Computed values

PtTeSe in P3m1 by PET-MAD-S 1.6 (machine-learned potential) (remark: doubtful: it includes the strain energy of another functional's geometry) -> ΔE$_f$ -0.42 eV/atom
V6FeGe in Pm-3 by AM05 -> ΔE$_f$ -0.29 eV/atom
MgCuPb$_2$O$_4$ in P4/mmm by PBE -> ΔE$_f$ -0.91 eV/atom
trigonal Ba$_2$S$_6$TiZr in P$\bar{3}$m1 by PBEsol -> ΔE$_f$ -1.79 eV/atom
rhombohedral As$_3$CsHgO$_6$ in R3 by LDA -> ΔE$_f$ -1.29 eV/atom
Pb3C2Ge in I-4m2 by PBE -> ΔE$_f$ 1.14 eV/atom
hexagonal Co$_9$CrNb$_2$ in P6$_3$mc by PBE -> ΔE$_f$ -0.04 eV/atom
tetragonal N$_2$OZr$_2$ in I4/mmm by r2SCAN -> ΔE$_f$ -2.41 eV/atom
tetragonal MoO$_9$RuW in P4mm by PBEsol -> ΔE$_f$ -1.65 eV/atom
Cs3GaP2 in C2/c by PBE+D3(BJ) (remark: doubtful: it includes the strain energy of another functional's geometry) -> ΔE$_f$ -0.37 eV/atom
Na2YS2F in Cmmm by r2SCAN -> ΔE$_f$ -2.23 eV/atom
rhombohedral Cd$_3$Hg$_2$S$_3$Se$_2$ in R3m by PBE -> ΔE$_f$ -0.45 eV/atom
hexagonal Fe$_2$Pb in P6$_3$/mmc by BLYP (remark: doubtful: it includes the strain energy of another functional's geometry) -> ΔE$_f$ 0.70 eV/atom
LiLaVAs2 in Pmmm by PET-OMat-S (machine-learned potential) -> ΔE$_f$ -0.69 eV/atom
hexagonal C$_6$Ni in P6/mmm by r²SCAN+rVV10 -> ΔE$_f$ 0.31 eV/atom
TbFe8Al4 in I4/mmm by PBE -> ΔE$_f$ -0.23 eV/atom
monoclinic MoSi$_6$VZr in P2 by PBEsol -> ΔE$_f$ -0.56 eV/atom
tetragonal Co$_3$Fe$_5$Pt$_2$ in P4/mmm by PET-OMat-S (machine-learned potential) -> ΔE$_f$ -0.11 eV/atom
orthorhombic GeO$_8$Sn$_3$ in Cmmm by PBE -> ΔE$_f$ -1.61 eV/atom
PPbTe$_3$, sheet by PBEsol -> ΔE$_f$ -0.03 eV/atom
Sc2AlGa3N6 in Cm by PBE -> ΔE$_f$ -0.75 eV/atom
orthorhombic AgBr$_2$F$_3$Na$_4$ in Immm by PBEsol -> ΔE$_f$ -1.83 eV/atom
monoclinic GaIn$_2$PSb$_2$ in Cm by revPBE+D3(BJ) -> ΔE$_f$ -0.08 eV/atom
hexagonal CGe$_3$ in P$\bar{6}$m2 by PBE -> ΔE$_f$ 0.58 eV/atom